Simulation summary

In7P5As2 (C2, No. 5), C2-ordered, unlike-pair fraction 48% / SCAN / electron band mass: 0.04 m_e